## C12H10Cl2CuN2O5 (P-1)
hybrid DFT (HSE06) results
calculated direct gap E_g^dir: 3.04 eV